DFT (PBEsol) gives a neutral W vacancy in WPt2 (space group Immm) (27-atom cell) a near-Fermi-level density of states (DOS, window half-width ≈ 0.4 eV) of 0.591 states/eV per atom.
DFT (PBEsol) gives Al_Hg (site 3 of 6) in ordered HgS0.5Se0.5 (space group P3m1) (1 in 18) a theoretical HOMO-LUMO gap of 0.000 eV.
rev-vdW-DF2 gives a 2D form of PbO-type ferrous telluride (4 layers) a near-Fermi-level density of states (DOS, window half-width ≈ 0.2 eV) of 0.710 states/eV per atom, a spin polarization ratio near the Fermi energy of 15.38 % and a largest single-site spin moment (m_max) of 1.976 μ_B.
MACE-MPA-0+D3(BJ) (machine-learned potential) predicts that Hf1 O8 Si2 Sn1 (space group I-4m2) has an incompressibility of 215 GPa.